rev-vdW-DF2 gives CH₄N₂Se (No. 129) (pressure: 1 GPa) an average electron effective mass of 0.79 mₑ.
SG4 predicts that Zr₂Sn₃S₄Se₆ (No. 156) (remark: doubtful: the gap is so narrow that the bands may be inverted) has an average electron effective mass of 0.48 mₑ.
DFT (PBEsol) gives SrLaInO₄ (No. 107) an average electron effective mass of 0.73 mₑ.
DFT-LDA predicts that C₃H₆S (No. 14) (pressure: 3 GPa) has an average electron effective mass of 2.79 mₑ.
PBEsol+D3(BJ) predicts that C₄H₅BrClN₃ (No. 2) (remark: doubtful) has an average electron effective mass of 5.39 mₑ.
DFT (PBEsol) predicts that Ta₃V₃N₁₀ (No. 38) ((001) biaxial strain, ε = +0.5%) has an average electron effective mass of 0.51 mₑ.
WC gives SnGe2SiSe8 (P-4) an average electron effective mass of 0.48 mₑ.
rMS-RPBEl predicts that Al₂TeS₄ (No. 12) ([010], [100] shear strain component = +3%) has an average electron effective mass of 0.48 mₑ.
r2SCAN+D3(BJ) gives InSb3S2Te4 (Pm) (remark: doubtful) an average electron effective mass of 0.37 mₑ.
DFT-LDA gives ordered In₀.₅Al₀.₅P (No. 115) (remark: doubtful) an average electron effective mass of 0.15 mₑ.
r2SCAN+D4 predicts that C2H3N (Cmc21) (at 3 GPa) has an average electron effective mass of 1.02 mₑ.
r2SCAN meta-GGA predicts that pyrite-type SiN₂ ((001) biaxial strain, ε = +2.4%) has an average electron effective mass of 0.61 mₑ.
r2SCAN meta-GGA gives GeHfO₃ (No. 221) (pressure: 12 GPa) an average electron effective mass of 0.29 mₑ.
DFT-LDA predicts that Li₂CdSiS₂Se₂ (No. 42) has an average electron effective mass of 0.22 mₑ.
DFT-LDA predicts that C₂₆H₂₆S₂ (No. 2) (pressure: 3 GPa) (remark: doubtful) has an average electron effective mass of 2.19 mₑ.
MVS predicts that TlBr₂I (No. 194) has an average electron effective mass of 1.02 mₑ.
HSE06 hybrid DFT predicts that InSc₃STe₅ (No. 8) has an average electron effective mass of 0.38 mₑ.
r2SCAN meta-GGA predicts that MgHg₂Zn₂Te₅ (No. 21) has an average electron effective mass of 0.08 mₑ.
HLE16 predicts that scandium niobate (No. 65) (-0.8% [100] uniaxial strain) has an average electron effective mass of 0.97 mₑ.
DFT-LDA gives C₂H₄S₂ (No. 33) ([010], [100] shear strain component = +1.5%) (remark: doubtful: the cell may not be fully relaxed) an average electron effective mass of 2.36 mₑ.
DFT (PBEsol) gives LiLuNiGe (No. 216) (cell parameters taken from LiLuNiSi) an average electron effective mass of 0.59 mₑ.
r2SCAN+D3(BJ) predicts that In₇GaSe₄S₄ (No. 156) ((0001) biaxial strain, ε = +3%) has an average electron effective mass of 0.15 mₑ.
rVV10 gives C₈H₄N₂S₂ (No. 14) (pressure: 6 GPa) an average electron effective mass of 3.47 mₑ.
HSE06 hybrid DFT gives Ag₃TaSSe₃ (No. 160) ((112̄0) biaxial strain, ε = -1%) an average electron effective mass of 0.56 mₑ.
r2SCAN meta-GGA predicts that chalcopyrite copper aluminum ditelluride has an average electron effective mass of 0.14 mₑ.
rev-vdW-DF2 predicts that a 2D form of ordered GeSe₀.₅Te₀.₅ (remark: doubtful) has an average electron effective mass of 0.35 mₑ.
r2SCAN meta-GGA predicts that Ag₂CdZn₃Ga₂S₈ (No. 1) has an average electron effective mass of 0.18 mₑ.
MS1 gives ordered Mg₀.₄Zn₀.₆S (No. 119) (cell parameters taken from Mg₂Cd₃S₅) an average electron effective mass of 0.22 mₑ.
r2SCAN meta-GGA predicts that a 2D form of Sb₄SSeTe₄ has an average electron effective mass of 0.14 mₑ.
r2SCAN meta-GGA predicts that YSc₂InN₄ (No. 8) has an average electron effective mass of 0.42 mₑ.
r2SCAN meta-GGA gives CsNaInBi (No. 160) an average electron effective mass of 0.35 mₑ.
AK13 gives Mg2Ta2O7 (C2/m) an average electron effective mass of 2.28 mₑ.